At the r²SCANh level, cubic CaIn₂O₄ in Fd-3m, no. 227 shows an E_form of -2.25 eV atom⁻¹.

At the r²SCAN level, rhombohedral Zr₂Fe₂Co₁₅ in R-3m, no. 166 shows an E_form of -0.09 eV atom⁻¹.

At the r²SCAN level, orthorhombic Cu₂Mg₁₁O₁₃ in Immm, no. 71 shows an E_form of -2.62 eV atom⁻¹.

At the r²SCAN level, trigonal LiTi₂Ir₃ in P-3m1, no. 164 shows an E_form of -0.87 eV atom⁻¹.

At the r²SCAN level, cubic Ti₁₆BN₁₅ in Im-3m, no. 229 (NM calculation) shows an E_form of -1.86 eV atom⁻¹.

At the r²SCAN level, monoclinic La₁₈Mn₈GeSb₃₆ in C2, no. 5 shows an E_form of -0.91 eV atom⁻¹.

According to r²SCAN+rVV10, kesterite Cu₂MgSnSe₄ has an E_form of -0.60 eV atom⁻¹.

At the r²SCAN level, monoclinic Lu₃₁GaO₃₂(O₂)₁₆ in Cm, no. 8 shows an E_form of -3.14 eV atom⁻¹.